First-principles data

[DFT-LDA] Sc3SiTe2(010) surface in C2/m, no. 12, 6.0 Å film: workfunction = 3.65 eV
[r2SCAN meta-GGA] CoAgAl2(100) surface in I-4m2, no. 119, 7.3 Å film: workfunction = 4.25 eV
[GGA-PBEsol] Al2Cu in P21/m, (010) surface, 8.4 Å film: workfunction = 4.28 eV
[GAM] PtAg5, (10-10) film, about 13 Å thick ({11-20} on the underlying hexagonal axes), with Hg for the outermost Ag: workfunction = 3.98 eV
[HSEsol] RhAuIn4(101) surface in P4/mmm, no. 123, 14.8 Å film: workfunction = 4.15 eV
[r2SCAN meta-GGA] half-Heusler MnRhSb(110) surface, 8.5 Å film: workfunction = 4.41 eV
[HSE06 hybrid DFT] Au6Cu3Ga2 in P-1, (100) surface, 4.6 Å film (remark: doubtful): workfunction = 4.65 eV
[rev-vdW-DF2] Zr4TaN4(001) surface in I4/m, no. 87, 4.6 Å film: workfunction = 3.17 eV
[GGA-PBEsol] ZrMoN2(10-10) surface in P31m, no. 157, 6.0 Å film: workfunction = 3.57 eV
[HSE06 hybrid DFT] CaZnGa3(100) surface in I-4m2, no. 119, 8.3 Å film: workfunction = 3.90 eV
[MVS] FeN4(110) surface in P-1, no. 2, 5.3 Å film: workfunction = 4.87 eV
[HSE06 hybrid DFT] La3PSe2(010) surface in C2/m, no. 12, 12.7 Å film: workfunction = 2.49 eV
[r²SCAN+SOC] Ba3Au4Cu2(110) surface in C2/m, no. 12, 8.5 Å film: workfunction = 2.75 eV
[r2SCAN meta-GGA] Ti2BN in Cmcm, (100) surface, 7.8 Å film: workfunction = 3.72 eV
[DFT-LDA] Sc3Se2S(100) surface in Immm, no. 71, 3.7 Å film: workfunction = 3.54 eV
[r2SCAN meta-GGA] LaAu, (001) film, about 9 Å thick, with Cu for the outermost Au: workfunction = 2.61 eV
[HSE06 hybrid DFT] Sr2CaAu2(100) surface in P4/mbm, no. 127, 12.1 Å film: workfunction = 2.65 eV
[r2SCAN meta-GGA] Ba2SrZn, (110) surface slab, about 8 Å thick, with La for the outermost Ba: workfunction = 2.72 eV
[GGA-PBEsol] Zn2In2S5, sheet (remark: doubtful): workfunction = 7.04 eV
[r2SCAN meta-GGA] Co3Pt2Al, (110) surface slab, about 8 Å thick ({110} on the underlying tetragonal axes), with Cu for the outermost Al: workfunction = 4.95 eV
[r2SCAN meta-GGA] PdGa3(100) surface in Cmcm, no. 63, 8.5 Å film: workfunction = 4.12 eV
[r²SCAN+rVV10] XA-type Fe2CoSi(110) surface, 5.9 Å film: workfunction = 4.88 eV
[DFT-LDA] HfRuPtSi2 in I-4m2, (100) surface, 5.9 Å film: workfunction = 4.95 eV
[GGA-PBEsol] Mg3Zn2In(110) surface in P4/mmm, no. 123, 6.9 Å film (remark: doubtful: the cells may differ in a second way, such as a distortion that only some of them made, so their differences needn't come from the stated change): workfunction = 4.00 eV